DFT results

WCo₂Al intermetallic (Fm3̄m), in the ferromagnetic phase by DFT (LDA) → largest local magnetic moment (spin contribution) 0.648 Bohr magnetons
chromium aluminum gallium oxide Cr₂AlGaO₆ (R3) by DFT (r2SCAN) (remark: not the ground state) → largest local magnetic moment (spin contribution) 2.862 Bohr magnetons
vanadium disulfide, 2D sheet by DFT-PBE → largest local magnetic moment (spin contribution) 0.850 Bohr magnetons, electronic density of states near the Fermi level (within about 0.2 eV) 0.297 states/eV per atom, spin polarisation of the electronic states near the Fermi level -13.99 %
RuCrCl6, sheet by DFT-PBEsol → largest local magnetic moment (spin contribution) 2.808 Bohr magnetons
Na5CoSO2 (P4/mmm) by DFT-PBE → largest local magnetic moment (spin contribution) 1.756 Bohr magnetons
ZrNiSi (Pnma) by DFT-PBE → largest local magnetic moment (spin contribution) 0.000 Bohr magnetons
hafnium niobium titanium oxide Hf₂NbTiO₈ (P4̄2m) by r2SCAN+rVV10 → largest local magnetic moment (spin contribution) 0.763 Bohr magnetons
K2NaFeF6 (Fm-3m) by DFT (r2SCAN) → largest local magnetic moment (spin contribution) 4.236 Bohr magnetons
Cs4BiVCl12 (R-3m) by DFT-PBE → largest local magnetic moment (spin contribution) 0.546 Bohr magnetons
cobalt tantalate (P4₂/mnm), uniaxially strained by -0.75% along [100] by DFT-PBEsol → largest local magnetic moment (spin contribution) 2.547 Bohr magnetons, E_strain 0.284 meV atom⁻¹, longitudinal stress in uniaxial tension (+) or compression (−) -0.923 GPa
H2PbFe2As2O10 (C2/m), spins ferromagnetic by HSEsol → largest local magnetic moment (spin contribution) 4.059 Bohr magnetons
V₂OF₅ (P3₂) by DFT (r2SCAN) → largest local magnetic moment (spin contribution) 1.760 Bohr magnetons
cubic double perovskite strontium chromium rhenium oxide by DFT (r2SCAN) → largest local magnetic moment (spin contribution) 2.590 Bohr magnetons
magnesium lanthanum chromium oxide MgLa₂CrO₆ (P1̄) by DFT (r2SCAN) → largest local magnetic moment (spin contribution) 1.970 Bohr magnetons
chromium orthovanadate (I4₁md), applied [100]–[001] shear of +0.75% by DFT-PBE → largest local magnetic moment (spin contribution) 2.484 Bohr magnetons, E_strain -1.559 meV atom⁻¹, shear stress τ -0.157 GPa [measured: unstrained CrVO4 (CrVO4 type, Cmcm): ordered moment 2.1 μB (for Cr, neutron diffraction)]
bismuth manganese oxide Bi₂Mn₂O₇ (C2/m) by DFT (r2SCAN) → largest local magnetic moment (spin contribution) 4.210 Bohr magnetons